- reaction Ti(N(CH3)2)2CpN* + H* → Ti(N(CH3)2)CpN* + HN(CH3)2* on N/Ti-terminated TiN(100): RPBE//rev-vdW-DF2 (remark: this method puts whole depositions too far uphill) energy of reaction with all species adsorbed separately -1.55 eV